{"compound": "MgBeSc2O5", "space_group": "Pbam, orthorhombic", "method": "r2SCAN", "calculated E_gap [eV]": 4.6}
{"compound": "Hf2PbC", "space_group": "P63/mmc", "method": "r2SCAN", "calculated E_gap [eV]": 0.0}